Calculated properties

BaPbHf2O6 in Pmm2, orthorhombic by PBEsol → crystallographic density Dx 9.324 g/cm3, unit-cell parameter a 4.139 Å, c 4.151 Å
ordered HfSn0.5Ge0.5O4 in Immm, orthorhombic, -2.4% biaxial strain in the (001) plane, other dimensions held by PBE → electron effective mass 0.36 m₀
ordered Sc0.5In0.25Al0.25N in P4/mmm, tetragonal by PBEsol → ΔEf -1.23 eV per atom
CoCrS2Br2, isolated sheet, +1.6% biaxial strain in its plane by PBEsol (remark: doubtful) → electronic density of states near the Fermi level (within about 0.2 eV) 0.241 states/eV per atom, electron spin polarization in an energy window around EF 26.62 %
In5N2P3 in Cm, -3% biaxial strain in the (11-20) plane by PBEsol → electronic density of states near the Fermi level (within about 0.2 eV) 0.072 states/eV per atom, strain energy per atom 17.81 meV/atom, average in-plane stress (tensile positive) -4.595 GPa
WCrO6 in P4/mmm, tetragonal, -3% biaxial strain in the (001) plane, other dimensions held by WC → calculated band-gap energy 0.00 eV
WReSe4, isolated sheet by MS2 → electronic density of states near the Fermi level (within about 0.2 eV) 0.409 states/eV per atom
AlBNP in P3m1 by PBEsol → elastic constant C33 392.4 GPa, elastic constant C44 78.10 GPa, VRH Poisson's ratio 0.226, aggregate compressional wave velocity VP 10.39 km s⁻¹, transverse elastic wave velocity in the polycrystal 6.179 km s⁻¹, elastic Debye temperature θD 904.1 K
VSTe, sheet by RPBE (remark: doubtful) → work function φ 4.53 eV
ordered Zr0.5Ti0.5OS in Cmmm, orthorhombic by PBE → mean atomic volume 15.9 A^3/atom
LiBiCl4, sheet, -0.75% biaxial strain in its plane by PBE → electron affinity (EA) 4.61 eV
CdSn2Zn3O6 in Pmm2 by MACE-MPA-0+D3(BJ) (machine-learned potential) → mean atomic volume 15.9 A^3/atom